## Mg5RhPd5Bi (space group P4/nmm)
r²SCAN results
shear modulus: 33 GPa
Young's modulus: 89 GPa